## a-InGaZnO4 (cooling rate 3 K/ps), O atom (bonded to 1 Ga and 3 Zn; 3.35 Å from the defect) at an O vacancy (charge +2; the missing O was bonded to 2 In and 1 Zn; nearest metals In at 2.2 Å, Zn at 2.5 Å, Ga at 2.9 Å, In at 3.4 Å and Zn at 3.5 Å)
DFT (r2SCAN) results
remark: such values missed their lab check; a learned potential made the glass
quadrupole coupling C_Q of ¹⁷O: 2.93 MHz
field-gradient asymmetry η: 0.43